Computed values

LAK on r²SCAN geometries predicts that an O atom (bonded to 1 In and 3 Zn at 1.93 to 2.18 Å) in underdense amorphous InGaZnO4 of density 4.75 g/cm³ (defect-free, melt-quenched sample 1) (remark: such values missed their lab check; a learned potential made the glass) has a ¹⁷O quadrupole coupling constant (C_Q) of 1.86 MHz.